Calculated properties

DD-PBE0 gives chlorine interstitial defect in amorphous In-Ga-Zn oxide of metal composition In:Ga:Zn = 2:1:2 (electron chemical potential at the CBM, ½Cl2 as the reservoir) (remark: a learned potential made the glass; not checked against measurements) a formation energy standard deviation among defect sites, charge -1 of 0.52 eV.
PBEsol on HSE06 geometries gives the complex formed by Sc at the Al position and Zr at the Al position (Sc_Al–Zr_Al) in w-AlN (charge -1, spin 1, about Cs symmetry, nucleus: Sc with 4 N at 2.07 to 2.13 Å, part of the defect, 2.79 Å from the atom with the most spin) (remark: transition-metal guests' couplings missed their lab check; the orbital term is left out, and may be large) a ⁴⁵Sc isotropic hfc constant of -2.10 MHz and an axial ⁴⁵Sc HFC parameter b (A_∥ = A_iso + 2b) of 7.08 MHz.
rev-vdW-DF2//r2SCAN+rVV10 predicts that the reaction H2S(g) → S(surface) + H2(g) on S-covered 4H-SiC(11-20) (bare starting surface, 7.5 S nm⁻²) (surface unit cell of 1.07 nm²) (remark: r2SCAN+rVV10 missed its lab check on metals) has a mean energy of reaction for building up this coverage from zero of -1.48 eV.
RPBE//r2SCAN+rVV10 gives the removal of one surface atom as RhCl3(g) on initially bare Rh(100), after adsorbing 20.9 Cl per nm² (1.15 nm² cell) (remark: not checked against measurements; a rebuilt layer, which a real surface needn't reach; an upper bound; r2SCAN+rVV10's magnetism here may be an artefact) a removal energy of the most easily removed site found, with surface species providing any ligands of 1.46 eV.
RPBE//r2SCAN+rVV10 gives the ligand transfer F* + SiCl2(CH3)2 → Cl* + SiFCl(CH3)2, which hands Cl to a top Al atom (originally bonded to 5 F) on alpha-AlF3(11-20) (surface unit cell of 1.39 nm²) (remark: r2SCAN+rVV10 missed its lab check on barriers) an activation energy from the adsorbed state of 0.66 eV, an E_TS relative to the separated reactants of 0.71 eV and a reverse activation energy from the adsorbed products of 0.53 eV.
harmonic transition-state theory on rev-vdW-DF2 predicts that O2(ads) → 2 O(ads) on Ru(0001) with 5.9 preadsorbed Cl atoms per nm² (1.02 nm² surface supercell) (remark: this method missed its lab check on clean surfaces' barriers; any barrier to entering the layer is left out) has a log₁₀ of the reaction probability per gas-surface collision at 300 °C, without blocking by the layer of 0.0.
PBEsol on HSE06 geometries predicts that the complex formed by O at a substitutional site and Sn at a substitutional site (O_C–Sn_C) in cubic C (Fd-3m) (spin-1/2 center with charge +1, near-Cs symmetry) has a total spin population on the C atoms of 0.89 electrons, a total spin population on the O atoms of 0.09 electrons and a total spin population on the Sn atoms of 0.02 electrons.
rev-vdW-DF2 gives surface-bound atomic carbon on molybdenum (100) (C at 1.3 at./nm², strongest binding site) a Δz of C from the topmost clean-surface atoms (positive outward) of 0.60 Å, a r(C–nearest Mo) of 2.15 Å and a Bader charge on C of -1.26 e.
r2SCAN on HSE06 geometries gives Pb on Si's site in α-quartz SiO2 (P3221) (charge -1, spin 1/2, about C1 symmetry, nucleus: O with 1 Si at 1.58 Å and 1 Pb at 2.13 Å, 2.13 Å from the atom with the most spin) (remark: in a test radical the isotropic part was over 25% off the all-electron value) an a_iso(¹⁷O) of -121 MHz and a ¹⁷O dipolar hyperfine coupling T (A∥ = a_iso + 2T) of -30.6 MHz.
r2SCAN+rVV10//rev-vdW-DF2 predicts that the reaction Ir(CH2CHCH2)(CH2CCH2)* → Ir(CH2CHCH2)* + CH2CCH2* on Si-terminated IrSi(011) (axes b < a < c) precovered with 15.3 Si per nm² (1.57 nm² surface supercell) (remark: the same calculation in rev-vdW-DF2 missed its lab check on clean surfaces' barriers; the saddle has no imaginary mode on a rigid slab; the surface itself rearranges; the layer is metastable; the saddle is mainly another motion than the bond's breaking; it binds differently on the clean surface) has a ΔE_TS relative to the clean surface (gas-phase reference for both) of -0.10 eV.
r2SCAN predicts that monoclinic HfO2 (101) (P2_1/c) (baddeleyite-type, axes a < b < c with β = 100°, slab thickness 16.8 Å, relaxed in a 1×1 surface supercell, cleavage between planes spaced 1.10 Å, O outermost top and bottom) (remark: on a k-mesh that may miss the band edges) has a calculated electronic gap of the slab including its surface bands of 4.58 eV.
r2SCAN gives migration of the Ni interstitial in orthorhombic TiSi2 (Cmcm) (lattice constants a < c < b) (remark: not checked against measurements) a migration barrier within the (010) plane of 3.33 eV, an upper limit on the migration energy for diffusion in all three dimensions of 3.71 eV and a dissolution energy of Ni at the rate-limiting saddle point (reference: bulk nickel) of 3.25 eV.
transition-state theory on HSE06-D3(BJ)//r2SCAN+rVV10 with a ωB97M-V cluster correction gives the etch step (*Ge)2(*GeH)Ge(SH) + HF(g) → (*Ge)2GeF(SH) + *GeH2 (HF breaking the Ge-Ge dimer bond) on Ge(100)-(2×1), with one SH and one H on each dimer, and every SH on the same side of the row (at a site where one Ge atom starts bonded to S at 2.26, Ge at 2.45, Ge at 2.46, Ge at 2.50 Å, 1.28 nm² cell) (remark: r2SCAN+rVV10 missed its lab check on barriers) a log10 of the rate in s⁻¹ at which a free site reacts over the barrier with the gas at 1 Torr, 25 °C of -17.8, a log10 of the rate in s⁻¹ at which a free site reacts over the barrier with the gas at 1 Torr, 250 °C of -8.8, a log10 of the rate in s⁻¹ at which a free site reacts over the barrier with the gas at 1 Torr, 600 °C of -3.9, a lg(k/s⁻¹) at 25 °C, reactant already adsorbed of -14.2, a lg(k/s⁻¹) at 250 °C, reactant already adsorbed of -2.6 and a lg(k/s⁻¹) at 600 °C, reactant already adsorbed of 3.6.
HSE06 ΔSCF on r2SCAN+rVV10 geometries gives an Al atom (in AlCl2; bonded to 2 Cl, and to Si of the surface) of the adsorbed product of the step Si-H* + AlCl3 → Si-AlCl2* + HCl on Si0.5Ge0.5(100)-(2×1):H with one H per dimer atom (coverage 0.82 × 10¹⁴ cm⁻²) (remark: not checked against measurements; one random arrangement of the alloy; the product may have lower forms) an Al 2p3/2 binding energy shift relative to Al bonded to 3 Cl in gas-phase AlCl3 of -3.29 eV.
harmonic transition-state theory on r2SCAN+rVV10//rev-vdW-DF2 predicts that CH3C(CH2)NH2* dissociating to CH3C(CH)NH2* + H* on Al/Cu-terminated θ-CuAl2(101) (remark: the same calculation in rev-vdW-DF2 missed its lab check on barriers) has a log₁₀ of the forward rate constant k_f (s⁻¹) at 200 °C of 3.4, a log₁₀ of the forward rate constant k_f (s⁻¹) at 300 °C of 5.2, a log₁₀ of the forward rate constant k_f (s⁻¹) at 400 °C of 6.4, a log10 of the reverse rate constant in s⁻¹ at 300 °C, per site at unit coverages of 3.6 and a log10 of the reaction probability per incident gas molecule at 300 °C of -1.7.
DD-PBE0 on HSE06 geometries predicts that the complex formed by Fe at the Ga position and In at the Ga position (Fe_Ga–In_Ga) in monoclinic Ga2O3 (charge 0, spin 5/2, on the Ga site with 6 O at a mean 2.00 Å and the Ga site with 6 O at a mean 2.00 Å, about C1 symmetry, nucleus: O with 3 Ga at 1.86 to 2.07 Å and 1 Fe at 2.10 Å, 2.1 Å from the atom with the most spin) has an a_iso(¹⁷O) of -9.47 MHz, a ¹⁷O dipolar hyperfine coupling T (A∥ = a_iso + 2T) of -2.58 MHz, a ¹⁷O quadrupolar coupling constant C_Q of -2.66 MHz and a local spin population from Voronoi analysis of 0.072 electrons.
PW6B95-D3(BJ)//ωB97X-D3(BJ) gives the reactant complex of the gas-phase silylation Ni(tmeda)Cl2 + SiH2Cl2 → Ni(SiHCl2)(tmeda)Cl + HCl (triplet; tmeda: tetramethylethylenediamine) (remark: not checked against measurements) a H − H(separated reactants) at 298 K of -28.3 kJ mol⁻¹.
r2SCAN+rVV10//rev-vdW-DF2 gives the reaction 5 Ti(N(CH3)2)2Cl2(g) + 19 SiH2Cl2(g) → Ti5Si3(s) + 16 SiHCl3(g) + 10 CH3NCH2(g) + 16 H2(g) (remark: this method missed its lab check, putting depositions too far uphill) an electronic contribution to the reaction energy of 17.17 eV, a free energy change of the reaction at 200 °C, 1 bar of each gas of 5.13 eV, a free energy change of the reaction at 300 °C, 1 bar of each gas of 3.09 eV and a free energy change of the reaction at 400 °C, 1 bar of each gas of 1.00 eV.
binary-encounter-Bethe (BEB) theory on G0W0 levels//ωB97X-D3(BJ) predicts that gaseous NiHF (name: fluorohydridonickel) (remark: not checked against measurements) has a total electron impact ionisation cross-section at 100 eV of 5.04 Å², a total electron impact ionisation cross-section at 200 eV of 4.74 Å², a total electron impact ionisation cross-section at 500 eV of 3.31 Å² and a total electron impact ionisation cross-section at 1000 eV of 2.18 Å².
r2SCAN ΔSCF on r2SCAN+rVV10 geometries predicts that a Ti atom (in Cl3Ti; bonded to 3 Cl, and to 3 O of the surface) of the adsorbed product of the step O-H* + TiCl4 → O-TiCl3* + HCl on hydroxylated MgO(111), with 13.1 bridging OH per nm² (coverage 1.09 per nm²) (remark: not checked against measurements; the product may have lower forms; less sure for a transition metal in a compound) has an initial-state component of the Ti 2p3/2 binding energy shift with respect to Ti coordinated by 4 Cl atoms in gaseous TiCl4 of -3.38 eV.
r2SCAN ΔSCF predicts that a metal with a share of the trapped electrons at an O vacancy holding one H (charge -1; with two electrons trapped on metals) in a-InGaO (In:Ga = 2:1) (remark: not checked against measurements; a learned potential made the glass; most sites may ionize in a larger cell; some sites aren't minima in HSE06; some sites include a lasting rearrangement of the glass; most sites are probably less stable than at charge +1) has a 1-standard-deviation spread of the Ga 2p XPS chemical shift over the 16 sites at which that atom is gallium of 0.16 eV and a 1-standard-deviation spread of the In 3d XPS chemical shift over the 26 sites at which that atom is indium of 0.20 eV.
DD-PBE0 on HSE06 geometries gives the complex formed by Al at the Hf position and Y at the Hf position (Al_Hf–Y_Hf) in HfZrO4 (Pc) (polar orthorhombic, layer-by-layer Hf/Zr ordering on (001), defect charge -1, total spin 1/2, defect point group ≈ C1) (remark: this charge is never the stable one) a total spin population on the Al atoms of -0.01 electrons, a total spin population on the Hf atoms of 0.00 electrons, a total spin population on the O atoms of 1.02 electrons, a total spin population on the Y atoms of 0.00 electrons and a total spin population on the Zr atoms of -0.01 electrons.
RPBE on rescaled r2SCAN geometries gives an unsupported (110) film with a thickness of 0.22 nm, made of tetragonal Ru2Al3 (I4/mmm) (1 monolayer) (remark: not checked against measurements) a formation energy per atom relative to the parent bulk crystal at 0 K of 1.478 eV per atom and a surface excess energy based on nominal area at 0 K of 1.86 J m⁻².
LDA predicts that wz-AlN alloyed with P at an anion fraction of 4.17% (stress-free Al48P2N46 supercell, coherent polarization reversal via the layered hexagonal structure) (remark: not checked against measurements) has a polarization switching barrier of 255.2 meV per formula unit, a reaction energy of polarization switching, E_final − E_initial, without dopant rearrangement of 0.0 meV per formula unit and a half of the polarisation reversal 2P_s along the c-axis of 131.7 μC/cm².